When the (100) facet of ordered PdGe0.5Si0.5 (#31) (3.5-Å-thick slab) is calculated with GGA-PBE, the E_vac − E_F is 4.64 eV.